First-principles data

compound  space group  theory  plasma frequency [eV]  rms Fermi velocity [×10⁵ m/s]  resistivity times mean free path [×10⁻¹⁶ Ω m²]  lowest plasma frequency [eV]  highest plasma frequency [eV]  resistivity times mean free path along best axis [×10⁻¹⁶ Ω m²]
Nb2CrPt9  P4/mmm  r2SCAN meta-GGA  2.58  3.79  33.0  2.04  2.81  28.7
Fe₂CrV₃  No. 65  r2SCAN meta-GGA  3.58  2.87  12.3  3.43  3.78  11.7